Computed values

Crystal, Space group, System, observed, Functional, Result
TmPtSn, P-62m, -, -, PBE, volume 21.4 Å³ per atom
CuNbO3, C2/m, compare: unasked, band gap 2.0 eV (monoclinic), LDA, theoretical band gap in LDA 1.15 eV